DFT results

DFT (r2SCAN) predicts that M'-lutetium tantalate [P2/c] has a maximum zone-center phonon frequency with LO-TO splitting of 829 cm-1.